DFT results

According to transition-state theory on r2SCAN+rVV10 (no better than guessing on published processes), the initial uptake of (1,3-cyclohexadiene)(p-cymene)ruthenium after the inhibitor aniline (100 Pa; a layer with a one-molecule gap in each cell wherever it stays) on pristine Ru(0001) compared to a-SiO₂ with a surface OH density of 4.1 per nm² (p_precursor = 10 Pa) (remark: this method missed its lab check on sticking probabilities; first steps on ideal surfaces, not a film's selectivity; one patch of a glass that a learned potential made; the limits are for a further step that takes 1 s or no time; the slab has a lower form; this approach missed its lab check on selectivity; uptake on Ru(0001) may be too high; uptake on SiO2 may be too low) has a lower bound on log10 of the ratio of uptake rates, Ru(0001) to SiO₂, at 150 °C of 1.3, a lower bound on log10 of the ratio of uptake rates, Ru(0001) to SiO₂, at 250 °C of 2.3, a lower bound on log10 of the ratio of uptake rates, Ru(0001) to SiO₂, at 350 °C of 3.1, an upper bound on log10 of the uptake-rate ratio, Ru(0001) to SiO₂, at 150 °C of 7.1, an upper bound on log10 of the uptake-rate ratio, Ru(0001) to SiO₂, at 250 °C of 9.6 and an upper bound on log10 of the uptake-rate ratio, Ru(0001) to SiO₂, at 350 °C of 11.3.